DFT results

| compound | symmetry | system | method | result |
|---|---|---|---|---|
| cubic BaPdIn | P2₁3 | (0 0 1)-oriented surface, 10.7 Å thick film | TM | density of states within about 0.2 eV of the Fermi level 0.670 states/eV per atom |
| monoclinic Pb₄Cd₂SnTe₇ | Cm | antimony atom occupying a lead lattice site (site 2 of 4), 1 out of 12 | PBEsol | theoretical gap between filled and empty levels 0.000 eV |
| Ca2ScPd3 | P4/mmm | (110) surface, 9.5 Å film | r²SCAN | density of states within about 0.2 eV of the Fermi level 0.429 states/eV per atom |
| rhombohedral In₅Al₂N₃As₄ | R3m | - | r²SCAN | lattice constant a 3.878 Å; lattice constant c 67.45 Å |
| tetragonal La₂Rh₄GaSn₃ | P-4m2 | neutral rhodium vacancy (site 2 of 3), simulation box of 30 atoms | PBEsol | density of states within about 0.4 eV of the Fermi level 0.652 states/eV per atom |
| LiBi3O4At2 | Amm2 | (110) surface, 4.0 Å film | HSE06 | surface energy 0.33 J/m2 |
| triclinic Ni₂SeTe₂ | P-1 | (0 0 1)-oriented surface, 19.9 Å thick film | PBEsol | theoretical band gap 0.00 eV |
| tetragonal CaLaCo₄Ge₄ | P4/mmm | strontium atom occupying a lanthanum lattice site, 1 out of 4 | PBEsol | substitution energy 0.75 eV |